ferroelectric orthorhombic hafnium(IV) oxide, Al incorporated on the Hf sublattice paired with Ta incorporated on the Hf sublattice, lowest-energy structure taken separately for each charge / DD-r2SCAN (remark: the supercell may bias an open shell's anisotropy; not checked against measurements) / strain derivative of the defect formation energy, dE_f/dε, for biaxial tension in the (001) plane, q = -1, EF at the VBM 71 meV/% / rate of change of formation energy with axial tensile strain, stress applied along [100] only, charge -1, electron chemical potential at the valence band maximum 14 meV/%
ordered Hf0.5Zr0.5O2 (space group #7), F incorporated on the O sublattice paired with Sr incorporated on the Hf sublattice, chemically ordered alloy, most stable configuration at every charge state / hybrid DFT (HSE06) (remark: unreliable, as a carrier is only weakly bound; not checked against measurements) / strain derivative of the defect formation energy, dE_f/dε, for biaxial tension in the (001) plane, q = -3, EF at the VBM -164 meV/% / rate of change of formation energy with axial tensile strain, stress applied along [100] only, charge -3, electron chemical potential at the valence band maximum -5 meV/%
cassiterite (tin(IV) oxide), In incorporated on the Sn sublattice paired with In incorporated on the Sn sublattice, lowest-energy structure taken separately for each charge / hybrid DFT (HSE06) (remark: the supercell may bias an open shell's anisotropy; not checked against measurements) / dE_f/dε for biaxial strain in the (001) plane, tension positive, q = 0 -147 meV/% / strain sensitivity of the defect formation energy under [100] uniaxial tensile stress, signed minimum over orientations (q = 0) -34 meV/% / strain sensitivity of the defect formation energy under [100] uniaxial tensile stress, signed maximum over orientations (q = 0) -28 meV/%
α-Al2O3 (space group R-3c), Hf on Al's site next to a vacancy of Al, in its lowest form at each charge / DFT (r2SCAN) (remark: the supercell may bias an open shell's anisotropy; not checked against measurements) / strain derivative of the defect formation energy, dE_f/dε, for biaxial tension in the (001) plane, q = -1, EF at the VBM -278 meV/% / strain sensitivity of the defect formation energy under [100] uniaxial tensile stress, signed minimum over orientations (q = -1, Fermi level at VBM) -131 meV/% / max ∂E_form/∂ε for [100] uniaxial stress, tension positive, maximum taken over orientations, charge state q = -1, εF = VBM -34 meV/%
α-quartz silicon(IV) oxide, Sn incorporated on the Si sublattice paired with a Li interstitial, lowest-energy structure taken separately for each charge / DFT (r2SCAN) (remark: the supercell may bias an open shell's anisotropy; not checked against measurements) / dE_f/dε for biaxial strain in the (001) plane, tension positive, q = 0 -151 meV/% / strain sensitivity of the defect formation energy under [100] uniaxial tensile stress, signed minimum over orientations (q = 0) -96 meV/% / strain sensitivity of the defect formation energy under [100] uniaxial tensile stress, signed maximum over orientations (q = 0) -28 meV/%
β-gallium sesquioxide, Ca incorporated on the Ga sublattice paired with Fe incorporated on the Ga sublattice, lowest-energy structure taken separately for each charge / DD-r2SCAN (remark: the supercell may bias an open shell's anisotropy; not checked against measurements) / strain derivative of the defect formation energy, dE_f/dε, for biaxial tension in the (001) plane, q = -1, EF at the VBM -276 meV/% / rate of change of formation energy with axial tensile strain, stress applied along [100] only, charge -1, electron chemical potential at the valence band maximum -61 meV/%
monoclinic ZrO2 (space group P21/c), Al on Zr's site next to C on O's site, in its lowest form at each charge / DFT (r2SCAN) (remark: the supercell may bias an open shell's anisotropy; not checked against measurements) / strain derivative of the defect formation energy, dE_f/dε, for biaxial tension in the (001) plane, q = +2, EF at the VBM -71 meV/% / rate of change of formation energy with axial tensile strain, stress applied along [100] only, charge +2, electron chemical potential at the valence band maximum -33 meV/%
HfSiO4 (space group I41/amd), La on Hf's site next to a vacancy of O, in its lowest form at each charge / DD-r2SCAN (remark: the supercell may bias an open shell's anisotropy; not checked against measurements) / strain derivative of the defect formation energy, dE_f/dε, for biaxial tension in the (001) plane, q = -2, EF at the VBM -213 meV/% / strain sensitivity of the defect formation energy under [100] uniaxial tensile stress, signed minimum over orientations (q = -2, Fermi level at VBM) -152 meV/% / max ∂E_form/∂ε for [100] uniaxial stress, tension positive, maximum taken over orientations, charge state q = -2, εF = VBM -50 meV/%
rutile GeO2 (space group P42/mnm), Fe on Ge's site, in its lowest form at each charge / hybrid DFT (HSE06) (remark: the supercell may bias an open shell's anisotropy; not checked against measurements) / strain derivative of the defect formation energy, dE_f/dε, for biaxial tension in the (001) plane, q = -1, EF at the VBM -83 meV/% / rate of change of formation energy with axial tensile strain, stress applied along [100] only, charge -1, electron chemical potential at the valence band maximum -23 meV/%
c-diindium trioxide, Mo incorporated on the In sublattice paired with N incorporated on the O sublattice, lowest-energy structure taken separately for each charge / DD-r2SCAN (remark: the supercell may bias an open shell's anisotropy; not checked against measurements) / minimum dE_f/dε over defect orientations for biaxial tensile strain in the (001) plane, q = +1, EF at the VBM 15 meV/% / max. slope of formation energy vs. (001) biaxial tensile strain across orientational variants of the defect, q = +1, EF = VBM 53 meV/% / strain sensitivity of the defect formation energy under [110] uniaxial tensile stress, signed minimum over orientations (q = +1, Fermi level at VBM) -2 meV/% / max ∂E_form/∂ε for [110] uniaxial stress, tension positive, maximum taken over orientations, charge state q = +1, εF = VBM 26 meV/%
cubic Y2O3 (space group Ia-3), vanadium (V, which isn't a vacancy) on Y's site, in its lowest form at each charge / DD-r2SCAN (remark: the supercell may bias an open shell's anisotropy; not checked against measurements) / minimum dE_f/dε over defect orientations for biaxial tensile strain in the (001) plane, q = +1, EF at the VBM 123 meV/% / max. slope of formation energy vs. (001) biaxial tensile strain across orientational variants of the defect, q = +1, EF = VBM 161 meV/% / strain sensitivity of the defect formation energy under [110] uniaxial tensile stress, signed minimum over orientations (q = +1, Fermi level at VBM) 46 meV/% / max ∂E_form/∂ε for [110] uniaxial stress, tension positive, maximum taken over orientations, charge state q = +1, εF = VBM 65 meV/%